Computed values

a collision-limit estimate on PBE0-D3(BJ) predicts that the gas-phase reaction ReO3(OMe) → ReO3 + OMe (remark: not checked against measurements) has an upper limit of log10 k∞ (k∞ in s⁻¹) at 200 °C of -24.2, an upper limit of log10 k∞ (k∞ in s⁻¹) at 300 °C of -16.7 and an upper limit of log10 k∞ (k∞ in s⁻¹) at 400 °C of -11.4. ωB97M-V/SMD//B3LYP-D4 predicts that the second transition state in the aqueous cleavage of the Ge-Ge bond of GeHF2-GeH3 (a cluster model of germanium) by HF2⁻ (3 further explicit waters, etchant at 1 mol/L, associative path; at this point: Ge-F forms and 2 H transfers) has a Wiberg bond order between the central Ge and the leaving Ge of 0.90, an IAO net charge q(Ge) of the central atom of 1.18 e, a q_IAO(leaving Ge) of 0.22 e and a WBI(Ge–F, forming) of 0.30. CCSD(T)//ωB97X-D3(BJ) predicts that the gas-phase dissociation MoO2MeCl → MoO2Cl + CH3 (remark: not checked against measurements; some of this molecule's thresholds have a large triples correction) has a BDE at 0 K of 2.97 eV. r2SCAN+rVV10 predicts that the reaction Si-OH + NH3 → Si-NH2 + H2O of one molecule with one Si-OH bond in amorphous SiO2 network averaging 1/6 OH group per Si atom (model stoichiometry Si36O75H6) (at one 1.61 Å bond picked for a low transition state, with the attacked Si bonded to 4 O, and the leaving O to 1 H and 1 Si at an angle of 125° to the bond, with the molecule beside it, before it reacts) (remark: the glass is a bond-switching model; other bonds change too) has a partial charge of the attacked silicon from Bader analysis of 3.26 e, a Bader charge on the leaving O atom of -1.49 e, a q_Bader(N of the molecule) of -1.31 e and a QTAIM charge of the transferred H atom of 0.45 e. r2SCAN+rVV10 gives Hf0.5Zr0.5O2 in the orthorhombic Pbcn structure with 12.5% In and 12.5% Nb substitution on the cation sublattice (stress-free, one quasi-random Hf12Zr12In4Nb4O64 cell) (remark: not checked against measurements) a shortest lattice parameter of the pseudocubic cell of 4.922 Å, an intermediate pseudocubic lattice parameter of 5.200 Å and a longest pseudocubic lattice constant of 5.715 Å. r2SCAN ΔSCF on r2SCAN+rVV10 geometries predicts that a surface O atom (bonded to H and Si, and to Hf of the adsorbate; level with the adsorbate-free surface's top heavy atom) beside the adsorbed product of the step O-Hf(NEtMe)3* + H → O-Hf(NEtMe)2(NMeCHMe)* + H2 (earlier: Hf(NEtMe)4 binds at O-H and loses NEtMe as HNEtMe) on (101) face of alpha-cristobalite SiO2 carrying 4.9 hydroxyls per square nanometre as single silanols (coverage 0.61 per nm²) (remark: its lab check passed, but had no case like this; the product may have lower forms) has an initial-state part of BE(O 1s) − BE(substrate O 1s) of 0.90 eV. HSE06+rVV10 on r2SCAN+rVV10 geometries gives Cu adatom on free-standing 1H-phase MoS2 monolayer with three missing S columns about a single ring (remark: the same calculation in r2SCAN+rVV10 missed its lab check) a binding strength at the deepest site, measured from the isolated atom (positive if bound) of 3.53 eV, a transition-state energy relative to the isolated atom, for passage through the sheet of -2.02 eV, a most favorable site energy, adatom on the perfect sheet as reference of -2.16 eV and an E_TS for penetration vs. adatom on the pristine sheet of -0.65 eV. r2SCAN with HSE06 band edges predicts that a silver interstitial defect in Si (remark: a lower state may be missing) has a highest thermodynamically stable charge state of 1 e and a minimum stable charge q_min of 0.00 e.